According to r2SCAN+rVV10, orthorhombic Bi2CuZrS5 (Cmc2_1) has an electronic DOS at the Fermi energy of 0.23 per eV per atom. At the r2SCAN level, tetragonal SmPtSi (I4_1md) shows an electronic DOS at the Fermi energy of 0.62 per eV per atom. At the r2SCAN level, orthorhombic Ba4MgAu3 (Pmm2) shows an electronic DOS at the Fermi energy of 0.72 per eV per atom. According to r2SCAN, monoclinic ZrPd2Pt8 (C2/m) has an electronic DOS at the Fermi energy of 1.14 per eV per atom. According to r2SCAN, PrB2C2 (P4/mbm) has an electronic DOS at the Fermi energy of 0.19 per eV per atom. At the r2SCAN level, V6Si5 (Ibam) shows an electronic DOS at the Fermi energy of 0.61 per eV per atom. At the r2SCAN level, orthorhombic Y4IrCu3 (Pmm2) shows an electronic DOS at the Fermi energy of 0.65 per eV per atom. At the r2SCAN level, orthorhombic BaNi2Cu3 (Cmcm) shows an electronic DOS at the Fermi energy of 0.72 per eV per atom. According to r2SCAN, tetragonal Sc5Ni2Si (I4/mcm) has an electronic DOS at the Fermi energy of 0.94 per eV per atom. At the r2SCAN level, orthorhombic La6PdAg5 (Cmmm) shows an electronic DOS at the Fermi energy of 0.81 per eV per atom. According to r2SCAN+rVV10, Y4PTeSe2 (P2/m) has an electronic DOS at the Fermi energy of 0.36 per eV per atom. At the r2SCAN level, orthorhombic TaW3 (Cmmm) shows an electronic DOS at the Fermi energy of 0.37 per eV per atom.